First-principles data

Q: What does PET-OMAD-S (machine-learned potential) give for Ag3I2ClBr6 in C2/m?
A: The v_t (polycrystal) is 0.967 km/s and the Debye temperature from elastic constants is 105.8 K.

Task: estimate the DFT-r2SCAN result for Au substituting for Pt (next to 8 Pt and 4 V) in TiVPt6 in P4/mmm (1 in 24).
Answer: a-axis lattice constant 3.922 Å, c-axis lattice parameter 7.824 Å, mean dopant-site bond length (CN = 12) 2.799 Å and change in cell volume per atom 0.555 %

Task: estimate the AM05 result for the point defect Ga_Sn in Cd2O6SiSn in R3, #146 (substituted fraction x = 1/4).
Answer: net magnetic moment of the simulation cell (spin only) 0.999 μ_B and maximum local spin moment 0.090 μ_B

Q: What does DFT-HSE06 give for GeNi3Pd2RuSi2 in Amm2, #38?
A: The calculated band gap E_g is 0.00 eV.

Q: What does r²SCAN+rVV10 give for Hf2PtS3Se3 in Cm (remark: doubtful)?
A: The effective mass of electrons is 0.98 m_e.

Task: estimate the DFT (LDA) result for the point defect Sb_Sn (next to 2 Bi, 6 Sc and 4 Sn) in BiSc2Sn3 in I4_1/amd, #141 (substituted fraction x = 1/12).
Answer: D(E) averaged from about 0.4 eV below to about 0.4 eV above E_F 0.469 states/eV per atom

Q: What does DFT-HSE06 give for HfO8Si2Ti in Immm, #71?
A: The calculated band gap E_g is 3.10 eV.

Q: What does DFT-PBEsol give for the point defect Sn_Al in Al2C in P-3m1, #164 (substituted fraction x = 1/18) (remark: doubtful)?
A: The substitutional energy is 1.46 eV.

Q: What does DFT-HSE06 give for the neutral point defect Ti_In in InMgPdTi in P4mm, #99 (supercell of 32 atoms)?
A: The D(E) averaged from about 0.4 eV below to about 0.4 eV above E_F is 0.535 states/eV per atom.

Q: What does DFT-PBEsol give for the neutral point defect V_Co in CoFe7 in I4/mmm, #139 (supercell of 32 atoms)?
A: The D(E) averaged from about 0.4 eV below to about 0.4 eV above E_F is 0.974 states/eV per atom, the spin polarisation of the electronic states near the Fermi level is 19.62 %, the net magnetic moment of the simulation cell (spin only) is 67.48 μ_B and the maximum local spin moment is 2.394 μ_B.

Task: estimate the DFT-PBEsol result for the (110) surface of ScZrRuCo in P4mm (9.0 Å film).
Answer: work function Φ 4.16 eV

Q: What does DFT-PBEsol give for C4HfMoZr2 in R3m, #160?
A: The V/N is 11.9 Å³ per atom.

Q: What does DFT-HSE06 give for V2Pd in Fd-3m?
A: The D(E) averaged from about 0.4 eV below to about 0.4 eV above E_F is 0.661 states/eV per atom.

Q: What does HSEsol give for NaCN4H3O in Pmma, #51?
A: The calculated max. energy gap near E_F is 6.218 eV and the calculated occupied-unoccupied gap is 6.218 eV.

Task: estimate the PBEsol+D3 result for an atomically thin sheet of BrF6HgP in P1, #1 (1 monolayer) (remark: doubtful).
Answer: conduction band minimum below the vacuum level 7.28 eV

Q: What does DFT-HSE06 give for the point defect Mn_Mg in antifluorite CMg2 (substituted fraction x = 1/32)?
A: The calculated max. energy gap near E_F is 1.169 eV, the calculated occupied-unoccupied gap is 1.169 eV, the net magnetic moment of the simulation cell (spin only) is 5 μ_B and the maximum local spin moment is 4.272 μ_B.